Computed values

Task: estimate the DFT-r2SCAN result for the (001) surface of Fe3Pt2Pd (P2/m) (6.5 Å film).
Answer: average DOS within approximately ±0.2 eV of the Fermi level 0.757 states/eV per atom, electron spin polarization in an energy window around EF -60.22 % and maximum local spin moment 3.259 Bohr magnetons

Q: What does DFT-r2SCAN give for a (1 0 0)-oriented surface of YNi4Sb2 (P42/mnm, tetragonal) (3.7 Å thick film)?
A: The average DOS within approximately ±0.2 eV of the Fermi level is 1.297 states/eV per atom.

Q: What does DFT-r2SCAN give for the (100) surface of Mg2LaSnGe (I4mm) (11.0 Å film) (remark: doubtful)?
A: The average DOS within approximately ±0.2 eV of the Fermi level is 0.501 states/eV per atom.

Task: estimate the DFT-r2SCAN result for a (3 1 1)-oriented surface of γ′-Ni3Al (Pm-3m, cubic) (4.2 Å thick film).
Answer: average DOS within approximately ±0.2 eV of the Fermi level 0.756 states/eV per atom, electron spin polarization in an energy window around EF -32.81 % and maximum local spin moment 0.606 Bohr magnetons

Q: What does DFT-HSE06 give for LaCu2SnSb (P4/nmm, tetragonal)?
A: The average DOS within approximately ±0.2 eV of the Fermi level is 0.084 states/eV per atom.

Task: estimate the DFT-r2SCAN result for WRuB4 (P-6m2, hexagonal).
Answer: average DOS within approximately ±0.2 eV of the Fermi level 0.311 states/eV per atom

Q: What does DFT-HSE06 give for Sc4PdNi3 (R-3m, rhombohedral)?
A: The average DOS within approximately ±0.2 eV of the Fermi level is 0.536 states/eV per atom.

Task: estimate the DFT-r2SCAN result for a thin (10-10)-oriented layer of HfNbCSn (around 8 angstroms thick, outermost tin swapped out for aluminum).
Answer: average DOS within approximately ±0.2 eV of the Fermi level 0.709 states/eV per atom

Q: What does r²SCAN+D3(BJ) give for a (11-20)-oriented surface of ZrTiB4 (P6/mmm, hexagonal) (7.7 Å thick film)?
A: The average DOS within approximately ±0.2 eV of the Fermi level is 0.400 states/eV per atom.

Q: What does DFT-r2SCAN give for TaNb2VN4 (P3m1, trigonal)?
A: The average DOS within approximately ±0.2 eV of the Fermi level is 0.093 states/eV per atom, the arithmetic mean of the Voigt and Reuss shear moduli is 236.7 GPa, the E_Hill is 575.6 GPa, the elastic constant C11 is 620.7 GPa, the elastic constant C12 is 203.9 GPa and the elastic constant C13 is 140.3 GPa.

Q: What does DFT-HSE06 give for a (1 1 0)-oriented surface of PtAg2Cu3 (Pmmm, orthorhombic) (4.4 Å thick film) (remark: doubtful)?
A: The average DOS within approximately ±0.2 eV of the Fermi level is 0.243 states/eV per atom.

Q: What does optPBE-vdW give for the (110) surface of PtNi5 (P4/mmm) (3.6 Å film)?
A: The average DOS within approximately ±0.2 eV of the Fermi level is 1.695 states/eV per atom, the electron spin polarization in an energy window around EF is -70.67 % and the maximum local spin moment is 0.733 Bohr magnetons.

Q: What does DFT-r2SCAN give for a (1 0 0)-oriented surface of Rh2CoSb (I4/mmm, tetragonal) (7.9 Å thick film)?
A: The average DOS within approximately ±0.2 eV of the Fermi level is 0.566 states/eV per atom, the electron spin polarization in an energy window around EF is -4.27 % and the maximum local spin moment is 2.119 Bohr magnetons.

Q: What does DFT-r2SCAN give for a (1 1 0)-oriented surface of ZrRh5In4 (P4/mmm, tetragonal) (9.2 Å thick film)?
A: The average DOS within approximately ±0.2 eV of the Fermi level is 0.432 states/eV per atom.

Q: What does DFT-r2SCAN give for the (110) surface of HoAuPb (F-43m) (4.8 Å film)?
A: The average DOS within approximately ±0.2 eV of the Fermi level is 1.490 states/eV per atom, the electron spin polarization in an energy window around EF is -67.83 % and the maximum local spin moment is 3.589 Bohr magnetons.

Task: estimate the r²SCAN+D3(BJ)-ATM result for the (100) surface of Nb2TiMoC4 (I-4m2) (6.6 Å film).
Answer: average DOS within approximately ±0.2 eV of the Fermi level 0.493 states/eV per atom